First-principles data

Q: What does ωB97X-D3(BJ) give for the gas-phase addition Ta((CH3)3CN)(N(CH3)2)3 + HI → Ta((CH3)3CNH)(N(CH3)2)3I?
A: The Hirshfeld charge on the Ta in the first reactant is 0.67 e, the H-I distance (reacting bond in the second reactant) is 1.61 Å and the H-I Mayer bond order (reacting bond in the second reactant) is 0.99.

Q: What does ωB97X-D3(BJ) give for the gas-phase addition of CH3OH to Ta((CH3)3CN)(N(CH3)2)3 to give Ta((CH3)3CNH)(N(CH3)2)3(CH3O) (with CH3OH as the second reactant)?
A: The Hirshfeld charge on the Ta in the first reactant is 0.67 e, the H-O distance (reacting bond in the second reactant) is 0.96 Å and the H-O Mayer bond order (reacting bond in the second reactant) is 0.98.